Computed values

## SnCa₂O₄ (Pbam, no. 55)
r²SCAN results
remark: without LO-TO splitting
top zone-centre optical mode: 624 1/cm

## ScAlN2 (P-4m2), +1% biaxial strain in the (001) plane
r²SCAN results
remark: without LO-TO splitting
top zone-centre optical mode: 656 1/cm